Computed values

| crystal | symmetry | system | theory | remark | result |
|---|---|---|---|---|---|
| Cd₄ZnSeTe₄ | I-4m2, #119 | - | LDA | - | formation energy -0.32 eV per atom |
| Ga₃AlNSbAs₂ | Pm, #6 | - | optB88-vdW | - | density of states within about 0.4 eV of the Fermi level 0.107 states/eV per atom |
| Al2InGa2As5 | Cm | -1.2% biaxial strain in the (010) plane | PET-OMAD-S+D3(BJ) (machine-learned potential) | - | volume 22.7 Å³ per atom |
| AgCuF₆ | P312, #149 | +3.6% shear strain between [11-20] and [1-100] | HISS | - | magnetic moment 0.00 μB per atom |
| LaN | I-43m, #217 | on the lattice of LaO | LDA | - | calculated band gap 0.71 eV |
| antiperovskite Sc₃InN | - | -2.4% uniaxial strain along [110] | PBEsol | - | lowest optical phonon at the zone centre (negative if imaginary) 150.9 cm⁻¹ |
| Ti4CN2 | I-4m2 | - | PBEsol+DMFT | - | largest lasting moment of a d shell in the paramagnet 0.183 μB; largest instantaneous moment of a d shell 1.549 μB; mass enhancement of the quasiparticles 1.216 |
| HfGe₂ | Fddd, #70 | - | HSE06 | - | formation energy -0.47 eV per atom |
| Li₂CdSiSe₄ | I-4, #82 | -2.4% uniaxial strain along [100] | HSE06 | without LO-TO splitting | highest zone-center phonon 421 cm⁻¹ |
| β-BaZn2As2 | I4/mmm | - | SevenNet-l3i5 (machine-learned potential) | - | formation energy -0.67 eV per atom |
| L21 NbRu₂Al | - | +0.5% uniaxial strain along [111] | SevenNet-0 (machine-learned potential) | - | lowest optical phonon at the zone centre (negative if imaginary) 25.27 cm⁻¹ |
| Tl₂HSCl | P4mm, #99 | - | HSE06 | - | calculated band gap 2.10 eV |